Calculated properties

| crystal | functional | F···H separation in the product after cleavage of this bond [angstrom] | Mayer bond order of the broken F-H bond in the product | length of the new platinum–fluorine bond in the reaction product [angstrom] | Pt-F Mayer BO (bond formed, product) | length of the new platinum–hydrogen bond in the reaction product [angstrom] | Pt-H Mayer BO (bond formed, product) |
|---|---|---|---|---|---|---|---|
| gas-phase oxidative addition of HF to PtCl2(CO)2 to form PtHCl2F(CO)2 | ωB97X-D3(BJ) | 2.45 | 0.00 | 1.93 | 0.68 | 1.53 | 0.84 |